Calculated properties

| formula | space group | functional | Re ε_r at 633 nm wavelength | imaginary permittivity ε″ at 633 nm |
|---|---|---|---|---|
| AlNbNi₂ | P6₃/mmc | r²SCAN | 23 | 34 |
| Rh₂NdB₂C | I4/mmm | r²SCAN | 4.1 | 17 |
| SrZnSb2 | P4/nmm | r²SCAN+rVV10 | 7.3 | 4.5 |
| SrY3Al8 | P3m1 | r²SCAN | 1.7 | 25 |
| La2ZnSn | Fm-3m | r²SCAN | 2.7 | 20 |
| InTa₃C₂ | P6₃/mmc | r²SCAN | 14 | 26 |
| Al₂GaZnYb | I4mm | r²SCAN | 10 | 23 |
| Al₄Nb₅ | P6₃/mcm | r²SCAN | -0.90 | 21 |
| CuNiCaGe₂ | I4̄m2 | r²SCAN | -1.1 | 5.8 |
| Cu₂YLaGeSi | P3m1 | r²SCAN | -3.5 | 14 |
| Pd6GaGe | P4/mmm | r²SCAN | -1.9 | 41 |
| PtRh₄Nb₅ | P4/mmm | r²SCAN | -2.4 | 36 |
| Al₄ZnNi₅ | P4/mmm | r²SCAN | -2.1 | 7.8 |
| NiTaHfP | P2₁/m | r²SCAN | 5.0 | 18 |
| Bi₂InMg₂ | P2₁/m | r²SCAN+rVV10 | 8.7 | 27 |
| AlZn₁₁Ba | C2/m | r²SCAN | -24 | 40 |
| PtLa₂CaSr | P4/mmm | r²SCAN | -6.5 | 13 |
| Al₆Rh₅ | Immm | r²SCAN | -4.4 | 21 |
| Al₂MgY₃ | P3̄m1 | r²SCAN | 1.4 | 28 |
| Zn₅Rh₆As | Immm | r²SCAN | 3.0 | 19 |
| ScHf2Zn | I4/mmm | r²SCAN | 0.12 | 17 |
| Bi₂Nb | I4/mcm | r²SCAN+rVV10 | 7.9 | 24 |
| IrCo₂Fe | P4/mmm | r²SCAN | -9.7 | 29 |
| PtY₄TeS₂ | P2/m | r²SCAN | 1.5 | 5.9 |